DFT results

A (0001)-oriented film of zinc (film thickness ~7 Å) was studied in MS2, where its density of states within about 0.2 eV of the Fermi level equals 0.190 states/eV per atom.
an ordered Ta0.5Nb0.5N(010) slab in Pmc2_1 (5.7-Å-thick slab) was studied in PBE, where its density of states within about 0.2 eV of the Fermi level equals 0.418 states/eV per atom.
a tetragonal CuZr2(001) slab (11.0-Å-thick slab) was studied in LDA, where its density of states within about 0.2 eV of the Fermi level equals 1.640 states/eV per atom.
An ultrathin sheet of CdSnS3 in R3m (2L) was studied in LDA, where its density of states within about 0.2 eV of the Fermi level equals 0.264 states/eV per atom.
an ordered Hf0.5Ti0.5N(110) slab in P4/mmm (6.6-Å-thick slab) was studied in r²SCAN, where its density of states within about 0.2 eV of the Fermi level equals 0.419 states/eV per atom.
Within PBE, an YTaGa6(100) slab in I4mm (10.0-Å-thick slab) is found to have a density of states within about 0.2 eV of the Fermi level of 0.448 states/eV per atom.
an ordered TaAs0.5P0.5(010) slab in Imm2 (6.8-Å-thick slab) was studied in PBE, where its density of states within about 0.2 eV of the Fermi level equals 0.535 states/eV per atom.
Within PBEsol, an ordered Ta0.5Nb0.5(010) slab in Cmmm (9.3-Å-thick slab) is found to have a density of states within about 0.2 eV of the Fermi level of 1.292 states/eV per atom.